r²SCAN predicts that La2CoIr3B4C2 in C222 has a density of 10.62 g/cm3, an average distance from each atom to its closest neighbor of 1.942 Å, a lattice parameter a of 5.417 Å, a c-axis length of 5.418 Å and an average La-site bond length (20 nearest neighbors) of 3.079 Å.

GGA-PBEsol predicts that Fe3Co6Ni2Pd4 in Cm (33% unlike-species pairs, Cm ordering) has a density of 9.914 g/cm3, an average distance from each atom to its closest neighbor of 2.491 Å, a lattice parameter a of 4.457 Å, a length of lattice vector b of 7.727 Å, a c-axis length of 10.45 Å and a lattice parameter β (conventional cell) of 98.03 degrees.

r²SCAN predicts that TaRuPd4 in F-43m has a density of 12.57 g/cm3, an average distance from each atom to its closest neighbor of 2.691 Å, a lattice parameter a of 7.204 Å and an average Pd-site bond length (6 nearest neighbors) of 2.547 Å.

r²SCAN predicts that BaSrAg2BiSb in Imm2 has a density of 6.864 g/cm3, an average distance from each atom to its closest neighbor of 3.064 Å, a lattice parameter a of 4.884 Å, a length of lattice vector b of 18.07 Å, a c-axis length of 8.458 Å and an average Bi-site bond length (3 nearest neighbors) of 2.820 Å.

GGA-PBEsol gives Lu2TaNbO8 in P2 a density of 8.872 g/cm3, an average distance from each atom to its closest neighbor of 1.966 Å, a lattice parameter a of 5.052 Å, a length of lattice vector b of 5.357 Å, a c-axis length of 5.230 Å and a lattice parameter β (conventional cell) of 96.18 degrees.

rVV10 gives C20H10Cl8O4 in P-1 a density of 1.867 g/cm3, an average distance from each atom to its closest neighbor of 1.314 Å, a lattice parameter a of 5.465 Å, a length of lattice vector b of 5.709 Å, a c-axis length of 17.72 Å and an average distance from the Cl site to its first coordination shell of 1.737 Å.

r2SCAN+D3(BJ) predicts that C6H8N8S8 in C2/m (P = 3 GPa) has a density of 2.104 g/cm3, an average distance from each atom to its closest neighbor of 1.343 Å and an average distance from the S site to its first coordination shell of 1.703 Å.

GGA-PBEsol predicts that ZrIrCo4 in F-43m (uniaxial strain ε = +1.5% along [001]) has a density of 11.48 g/cm3, an average distance from each atom to its closest neighbor of 2.476 Å, a shortest center-to-vertex distance in the Ir coordination polyhedron of 2.760 Å, a distance from Ir to its farthest first-shell neighbor of 2.901 Å and an average lateral strain of -0.492 %.

HSE06 predicts that Cd3HgSe4 in Amm2 has a density of 6.079 g/cm3, an average distance from each atom to its closest neighbor of 2.663 Å, a lattice parameter a of 4.356 Å, a length of lattice vector b of 8.702 Å, a c-axis length of 12.30 Å and an average Se-site bond length (4 nearest neighbors) of 2.665 Å.

HSE06 predicts that Ba2PbTeO6 in C2/m has a density of 7.250 g/cm3, a lattice parameter a of 10.51 Å, a length of lattice vector b of 6.064 Å, a c-axis length of 6.182 Å and a lattice parameter β (conventional cell) of 124.9 degrees.

r²SCAN predicts that Ba2NiAg3Si2 in P3m1 has a density of 6.203 g/cm3, an average distance from each atom to its closest neighbor of 2.727 Å, a lattice parameter a of 4.400 Å, a c-axis length of 11.38 Å and an average Ag-site bond length (6 nearest neighbors) of 2.672 Å.

r²SCAN gives Mo2P3 in C2/m a density of 6.093 g/cm3, an average distance from each atom to its closest neighbor of 2.378 Å, a lattice parameter a of 12.78 Å, a length of lattice vector b of 3.181 Å, a c-axis length of 9.296 Å and a lattice parameter β (conventional cell) of 124.8 degrees.

GGA-PBEsol predicts that Rb2Na2Ag2SbP in Pm has a density of 4.280 g/cm3, an average distance from each atom to its closest neighbor of 2.857 Å, a lattice parameter a of 5.919 Å, a length of lattice vector b of 5.743 Å, a c-axis length of 6.918 Å and a lattice parameter β (conventional cell) of 105.0 degrees.

r²SCAN predicts that Ta3SnGe5 in C2 has a density of 11.24 g/cm3, an average distance from each atom to its closest neighbor of 2.671 Å, a lattice parameter a of 5.042 Å, a length of lattice vector b of 8.765 Å, a c-axis length of 6.853 Å and a lattice parameter β (conventional cell) of 90.41 degrees.

r²SCAN gives CuC2N3 in Pnma a density of 2.635 g/cm3, an average distance from each atom to its closest neighbor of 1.296 Å, a lattice parameter a of 15.33 Å, a length of lattice vector b of 3.482 Å, a c-axis length of 6.120 Å and an average Cu-site bond length (2 nearest neighbors) of 1.809 Å.

r²SCAN gives BaCaCu2As2 in P-3m1 a density of 5.626 g/cm3, an average distance from each atom to its closest neighbor of 2.718 Å, a lattice parameter a of 4.252 Å, a c-axis length of 8.565 Å and an average Cu-site bond length (3 nearest neighbors) of 2.455 Å.

HSE06 gives SiSn in P-3m1 a density of 4.517 g/cm3, an average distance from each atom to its closest neighbor of 2.533 Å, a lattice parameter a of 4.238 Å, a c-axis length of 13.88 Å and an average Sn-site bond length (4 nearest neighbors) of 2.628 Å.

GGA-PBEsol predicts that LiYNiSn in F-43m has a density of 6.711 g/cm3, an average distance from each atom to its closest neighbor of 2.800 Å, a lattice parameter a of 6.467 Å and an average Y-site bond length (8 nearest neighbors) of 2.800 Å.

r²SCAN predicts that LaMn2 in Fd-3m (remark: not the ground state) has a density of 6.441 g/cm3, an average distance from each atom to its closest neighbor of 2.993 Å, a lattice parameter a of 8.006 Å and an average Mn-site bond length (6 nearest neighbors) of 2.830 Å.

GGA-PBEsol predicts that TlCaSbBr6 in P312 has a density of 4.348 g/cm3, an average distance from each atom to its closest neighbor of 2.862 Å, a lattice parameter a of 7.307 Å, a c-axis length of 6.985 Å and an average Ca-site bond length (6 nearest neighbors) of 2.875 Å.

r²SCAN gives TiMoHfO9 in P4mm a density of 4.284 g/cm3, an average distance from each atom to its closest neighbor of 1.905 Å, a lattice parameter a of 3.911 Å, a c-axis length of 11.82 Å and an average Hf-site bond length (6 nearest neighbors) of 2.052 Å.

rVV10 predicts that Eu4PdCuZn2 in P-6m2 has a density of 6.580 g/cm3, an average distance from each atom to its closest neighbor of 2.857 Å, a lattice parameter a of 4.409 Å, a c-axis length of 13.62 Å and an average Eu-site bond length (6 nearest neighbors) of 3.169 Å.

r2SCAN+rVV10 gives SnTiMoS6 in P3m1 a density of 4.187 g/cm3, an average distance from each atom to its closest neighbor of 2.467 Å, a lattice parameter a of 3.450 Å, a c-axis length of 17.50 Å and an average Ti-site bond length (6 nearest neighbors) of 2.430 Å.

r2SCAN+rVV10 gives TiMoReTe6 in P3m1 a density of 7.674 g/cm3, an average distance from each atom to its closest neighbor of 2.729 Å, a lattice parameter a of 3.651 Å, a c-axis length of 20.54 Å and an average Te-site bond length (3 nearest neighbors) of 2.730 Å.

r²SCAN gives HfAgSi2 in P4/nmm a density of 8.552 g/cm3, an average distance from each atom to its closest neighbor of 2.691 Å, a lattice parameter a of 3.764 Å, a c-axis length of 9.387 Å and an average Ag-site bond length (8 nearest neighbors) of 2.674 Å.

GGA-PBEsol predicts that Fe3Cu2 in P-3m1 has a density of 7.694 g/cm3, an average distance from each atom to its closest neighbor of 2.358 Å, a lattice parameter a of 3.904 Å, a c-axis length of 4.818 Å and an average Cu-site bond length (11 nearest neighbors) of 2.479 Å.

GGA-PBEsol gives MnNi7 in P-6m2 a density of 9.102 g/cm3, an average distance from each atom to its closest neighbor of 2.448 Å, a lattice parameter a of 4.937 Å, a c-axis length of 4.025 Å and an average Mn-site bond length (12 nearest neighbors) of 2.474 Å.

GGA-PBEsol predicts that Fe4Ni5Pt in Amm2 has a density of 10.52 g/cm3, an average distance from each atom to its closest neighbor of 2.481 Å, a lattice parameter a of 3.553 Å, a length of lattice vector b of 3.552 Å, a c-axis length of 17.80 Å and an average Fe-site bond length (12 nearest neighbors) of 2.505 Å.

GGA-PBEsol predicts that RbMgCuTe2 in I-4m2 has a density of 4.932 g/cm3, an average distance from each atom to its closest neighbor of 2.941 Å, a lattice parameter a of 4.358 Å, a c-axis length of 15.19 Å and an average Cu-site bond length (8 nearest neighbors) of 2.910 Å.

GGA-PBEsol predicts that Ni2FeCo in I-4m2 has a density of 9.117 g/cm3, an average distance from each atom to its closest neighbor of 2.454 Å, a lattice parameter a of 3.512 Å, a c-axis length of 6.856 Å and an average Ni-site bond length (8 nearest neighbors) of 2.454 Å.

GGA-PBEsol predicts that Ru3Ni2Co2 in C2/m has a density of 10.88 g/cm3, an average distance from each atom to its closest neighbor of 2.484 Å, a lattice parameter a of 10.95 Å, a length of lattice vector b of 2.572 Å, a c-axis length of 6.288 Å and a lattice parameter β (conventional cell) of 111.9 degrees.

r2SCAN+rVV10 gives Sn5SiC4 in R3m a density of 6.510 g/cm3, an average distance from each atom to its closest neighbor of 2.207 Å, a lattice parameter a of 3.117 Å, a c-axis length of 60.92 Å and an average distance from the Sn site to its first coordination shell of 3.081 Å.